Simulation summary

HSE06-D3(BJ)//r²SCAN+rVV10 predicts that the ligand transfer Cl* + Zn(CH3)2 → CH3* + ZnCl(CH3), which hands CH3 to a top Cu atom (originally bonded to 3 Cl) on CuCl(110) surface (1.60 nm² cell) (remark: not checked against measurements; the whole slab distorted, so it may not be the real surface) has an adsorption energy E_ads prior to reaction, with negative values for exothermic adsorption of -0.48 eV, an energy of the adsorbed products relative to the separated reactants, before desorption of -0.26 eV and an energy change of reaction at infinite separation of reactants and products, using the lowest-energy form of the surface found of 0.15 eV. r2SCAN predicts that a nitrogen self-interstitial next to a zirconium atom occupying an aluminum lattice site in 2H-aluminum nitride (charge 0, Cs symmetry, atom: the defect's N, with 1 N, 2 Al and 1 Zr as neighbours) has a largest eigenvalue of the on-site force-constant matrix (all other atoms held fixed) of 43.0 eV/Å², a self-force constant along the middle principal axis with the rest of the lattice frozen of 16.0 eV/Å² and an on-site force constant along the softest direction (all other atoms fixed) of 14.2 eV/Å². LDA predicts that TiO₂:Zn (anatase, 1 Zn_Ti and 1 Zn_int in 16 formula units) (lowest arrangement found, stress-free, space group Pmm2, the ideal anatase cell's axes a ≤ b, single domain at 0 K and fixed strain) (remark: the same calculation in r2SCAN+rVV10 missed its lab check; functionals give different space groups; the cell is polar, so this may be a frozen ferroelectric's response) has a ⟨ε_s⟩ of 59.5, a static relative permittivity along the a axis of 90.8, a total (electronic + ionic) dielectric constant along b of 61.8 and a static dielectric tensor component ε_cc of 26.0. r²SCAN+rVV10 predicts that the band of the O-H stretch of OH bonded to Hf (one mode per cell) at the reacting site before the step O-H* + TiCl4 → O-TiCl3* + HCl on hydroxylated m-HfO₂(1̄11) with 2.3 terminal and 2.3 bridging OH groups per nm² (1.3 nm² cell) (remark: such values missed their lab check in r2SCAN+rVV10) has a harmonic frequency of 3809 cm⁻¹, a 0→1 transition wavenumber (Morse oscillator estimate) of 3623 cm⁻¹ and a harmonic frequency of the deuterated isotopologue (D replacing H) of 2772 cm⁻¹. rev-vdW-DF2//r²SCAN+rVV10 gives the reaction O-H* + Si2Cl6 → O-Si(SiCl3)Cl2* + HCl (first ligand exchange; SiCl3 = trichlorosilyl) on dried amorphous SiO2, with strained, exposed Si and 1.4 free OH per nm² (1.45 nm² cell) (remark: not checked against measurements; may bind too strongly, as part of the slab is held; one patch of a glass that a learned potential made) a binding energy of the reactant to the surface (negative if bound) of -0.73 eV. HSE06 on r²SCAN+rVV10 geometries gives polar orthorhombic Pca2₁ Hf₀.₅Zr₀.₅O₂ with Sr on an Hf site paired with a vacant O site at the 180° domain wall on (100) (with the tetragonal pattern reversed and the polar layers in register, cations ordered in planes that alternate along c, charge 0, defect at (0, 0, 0) and (0.25, -0.25, 0.25) of the non-polar parent's cell, 3-fold O site, one defect per 51 Å² of wall) (remark: not checked against measurements) a magnitude of the defect energy difference between the two domains of 0.004 eV. rev-vdW-DF2 gives NH₂NH adsorbed on the Pt(111) surface a net atoms-in-molecules (AIM) charge of the adsorbate of -0.03 e, a ΔΦ upon adsorption (1 adsorbate per 1.29 nm²) of -1.02 eV and a top harmonic vibrational frequency of the adsorbed species of 3366 cm⁻¹. r²SCAN with HSE06 band edges + a hydrogenic model with r²SCAN's band mass gives the potassium interstitial in wurtzite indium nitride (space group P6₃mc, hexagonal) (with chemical potentials relative to the elements of -1.32 eV for K) (remark: an unsure finite-size correction; a lower state may be missing; not checked against measurements) an E_form at the VBM (q = 0) of 4.45 eV.